Relaxed structures from a DFT study of RuO4 adsorbed on Si(100)-(2×1), with one NH2 and one H on each dimer, and every NH2 on the same side of the row

They can include metastable forms and reference structures, such as a clean host or a free molecule. Learned potentials proposed many of the starting structures, and made any amorphous part.

A slab (H28N4O4RuSi56), relaxed in r2SCAN+rVV10 with the first 32 atoms held:
93
Lattice="10.8715 0 0 0 10.8715 0 0 0 28" pbc="T T F"
H 0.806 0.806 5.006
H 6.239 0.804 5
H 1.912 1.912 5.006
H 7.35 1.914 5
H 3.524 3.524 5.006
H 8.957 3.522 5
H 4.63 4.63 5.006
H 10.068 4.632 5
H 0.804 6.239 5
H 6.242 6.242 5.006
H 7.348 7.348 5.006
H 1.914 7.35 5
H 3.522 8.957 5
H 8.959 8.959 5.006
H 4.632 10.068 5
H 10.066 10.066 5.006
Si 0 0 5.928
Si 5.436 0 5.928
Si 2.718 2.718 5.928
Si 8.154 2.718 5.928
Si 0 5.436 5.928
Si 5.436 5.436 5.928
Si 2.718 8.154 5.928
Si 8.154 8.154 5.928
Si 4.077 1.359 7.287
Si 9.513 1.359 7.287
Si 1.359 4.077 7.287
Si 6.795 4.077 7.287
Si 4.077 6.795 7.287
Si 9.513 6.795 7.287
Si 1.359 9.513 7.287
Si 6.795 9.513 7.287
Si 8.112 0.039 8.636
Si 10.864 2.71 8.625
Si 0.025 8.133 8.641
Si 5.483 8.13 8.612
Si 5.439 2.734 8.667
Si 8.129 5.424 8.67
Si 2.692 5.457 8.651
Si 2.761 10.839 8.651
Si 1.351 1.33 9.94
Si 9.487 9.502 9.877
Si 9.465 4.008 10.007
Si 4.064 4.13 9.977
Si 6.72 6.758 10.033
Si 4.263 9.544 9.998
Si 6.789 1.392 10.083
Si 1.337 6.772 10.094
Si 10.758 0.017 11.222
Si 2.724 2.709 11.238
Si 8.177 8.151 11.226
Si 2.726 8.37 11.207
Si 10.812 5.324 11.387
Si 5.205 5.572 11.448
Si 5.52 0.011 11.523
Si 8.102 2.756 11.511
Si 1.486 9.781 12.443
Si 9.314 6.646 12.603
Si 9.534 1.282 12.741
Si 4.005 1.407 12.714
Si 1.283 3.882 12.665
Si 6.613 4.19 12.745
Si 7.062 9.511 12.751
Ru 1.657 7.517 13.04
Si 4.041 6.975 13.203
O 10.417 7.402 13.617
O 2.138 4.839 13.728
Si 2.219 0.53 13.944
Si 0.439 2.144 13.964
Si 5.05 3.013 14.033
Si 7.526 5.975 13.951
Si 6.023 7.905 14.032
Si 8.819 10.374 14.102
Si 3.416 4.579 14.743
O 4.072 6.069 14.65
O 1.258 8.594 14.839
Si 10.507 8.629 14.762
H 2.607 0.095 15.313
H 5.653 2.402 15.266
H 8.042 5.591 15.306
H 7.242 0.428 15.621
N 10.836 2.511 15.601
N 5.735 8.52 15.617
H 9.985 3.05 15.706
N 8.12 10.794 15.652
H 0.702 2.942 16.15
H 9.906 8.184 16.054
H 6.487 9.005 16.09
H 8.745 0.396 16.294
N 2.823 4.158 16.292
H 5.168 7.977 16.251
H 2.316 4.859 16.818
H 3.418 3.621 16.904

A slab (H28N4Si56), relaxed in r2SCAN+rVV10 with the first 32 atoms held:
88
Lattice="10.8715 0 0 0 10.8715 0 0 0 28" pbc="T T F"
H 0.806 0.806 5.006
H 6.239 0.804 5
H 1.912 1.912 5.006
H 7.35 1.914 5
H 3.524 3.524 5.006
H 8.957 3.522 5
H 4.63 4.63 5.006
H 10.068 4.632 5
H 0.804 6.239 5
H 6.242 6.242 5.006
H 7.348 7.348 5.006
H 1.914 7.35 5
H 3.522 8.957 5
H 8.959 8.959 5.006
H 4.632 10.068 5
H 10.066 10.066 5.006
Si 0 0 5.928
Si 5.436 0 5.928
Si 2.718 2.718 5.928
Si 8.154 2.718 5.928
Si 0 5.436 5.928
Si 5.436 5.436 5.928
Si 2.718 8.154 5.928
Si 8.154 8.154 5.928
Si 4.077 1.359 7.287
Si 9.513 1.359 7.287
Si 1.359 4.077 7.287
Si 6.795 4.077 7.287
Si 4.077 6.795 7.287
Si 9.513 6.795 7.287
Si 1.359 9.513 7.287
Si 6.795 9.513 7.287
Si 8.13 0.023 8.643
Si 5.455 2.696 8.644
Si 10.849 2.742 8.645
Si 8.179 5.413 8.642
Si 2.695 5.459 8.644
Si 0.023 8.13 8.643
Si 5.413 8.178 8.644
Si 2.739 10.853 8.644
Si 1.361 1.363 9.925
Si 4.072 4.075 9.923
Si 6.798 6.794 9.916
Si 9.512 9.511 9.917
Si 6.793 1.36 10.079
Si 9.517 4.08 10.084
Si 1.357 6.792 10.082
Si 4.075 9.515 10.081
Si 5.445 5.428 11.23
Si 8.161 8.146 11.236
Si 0.005 10.864 11.233
Si 2.713 2.723 11.253
Si 5.438 -0.001 11.48
Si 8.16 2.712 11.474
Si 0.013 5.427 11.49
Si 2.718 8.151 11.476
Si 9.579 1.269 12.716
Si 4.005 1.429 12.731
Si 6.734 4.147 12.721
Si 4.159 6.72 12.707
Si 9.446 6.861 12.726
Si 6.866 9.43 12.718
Si 1.287 9.58 12.728
Si 1.432 4 12.763
Si 2.212 0.501 13.943
Si 4.937 3.226 13.935
Si 7.64 5.952 13.928
Si 10.359 8.664 13.94
Si 0.483 2.183 13.967
Si 3.247 4.951 13.967
Si 5.915 7.667 13.96
Si 8.634 10.36 13.964
H 2.578 0.136 15.348
H 5.309 2.856 15.34
H 8.017 5.568 15.328
H 10.738 8.288 15.34
N 5.373 8.183 15.521
N 10.833 2.421 15.62
N 3.01 5.489 15.616
N 8.111 10.683 15.598
H 7.235 0.313 15.682
H 10.068 3.068 15.766
H 2.332 6.227 15.755
H 4.832 7.512 16.053
H 6.045 8.656 16.111
H 8.8 0.259 16.192
H 0.676 2.59 16.314
H 2.874 4.778 16.322
